Calculated properties

| formula | case | method | remark | result |
|---|---|---|---|---|
| isolated neutral Fe–Y atom pair | lowest state identified, atoms colliding head-on, vs. initial relative kinetic energy | scalar-relativistic CCSD(T) | not checked against measurements | r_min at 30 eV 1.226 Å; r_min at 100 eV 0.998 Å; r_min at 300 eV 0.797 Å |
| isolated neutral Os–Tl atom pair | lowest state identified, atoms colliding head-on, vs. initial relative kinetic energy | scalar-relativistic r2SCAN | not checked against measurements; lacks spin-orbit coupling, which matters here | r_min at 1 eV 2.085 Å; r_min at 3 eV 1.991 Å; r_min at 10 eV 1.803 Å; r_min at 30 eV 1.570 Å; r_min at 100 eV 1.288 Å |
| an isolated pair of neutral Re and Ir atoms | lowest electronic state found, head-on collision, by centre-of-mass energy | scalar-relativistic CCSD(T) | not checked against measurements; lacks spin-orbit coupling, which matters here; less sure, as one determinant describes the pair poorly | r_min at 100 eV 1.215 Å |
| isolated neutral La–Pb atom pair | lowest state identified, atoms colliding head-on, vs. initial relative kinetic energy | scalar-relativistic CCSD(T) | not checked against measurements | r_min at 300 eV 1.059 Å; r_min at 3000 eV 0.583 Å |